We ran PBE+D3(BJ) on TiMoS₄ in #187 and found that its V/N is 17.7 Å3/atom.
We ran DFT-PBE on NbW₂Mo₂ in #42 (-0.75% (001) biaxial strain) and found that its V/N is 16.2 Å3/atom.